wurtzite AlN [P63mc], O on N's site next to O on N's site, charge -1, spin 1/2, about C1 symmetry, nucleus: Al with 1 O at 1.80 Å, 2 N at 1.90 to 1.91 Å and 1 Al at 2.54 Å, 2.9 Å from the atom with the most spin / HSE06 (remark: this charge is never the stable one; the isotropic part lacks core polarization) / isotropic ²⁷Al hyperfine coupling a: 196 MHz / axial ²⁷Al hyperfine coupling b (A∥ = a + 2b): 20.4 MHz
θ-Al₂O₃, V_O-F_O associate, charge 0, spin 1/2, on the O site with 3 Al at a mean 1.83 Å and the O site with 3 Al at a mean 1.79 Å, about C1 symmetry, nucleus: Al with 3 O at 1.78 to 1.84 Å and 1 Al at 2.46 Å, 2.46 Å from the atom with the most spin / DD-PBE0 on HSE06 geometries (remark: the isotropic part lacks core polarization) / isotropic ²⁷Al hyperfine coupling a: 277 MHz / axial ²⁷Al hyperfine coupling b (A∥ = a + 2b): 19.9 MHz